* B3As2Sb in Imm2: revPBE+D3(BJ) shear modulus (Hill average) 118.0 GPa, Young's modulus (Hill average) 270.2 GPa, Poisson's ratio (Hill average) 0.144, Vickers hardness (empirical estimate) 17.82 GPa, longitudinal speed of sound in a polycrystal 7.031 km/s
* Li3BiSe3 in R3c: PBEsol elastic constant C13 10.51 GPa, elastic constant C33 36.62 GPa, elastic constant C44 14.20 GPa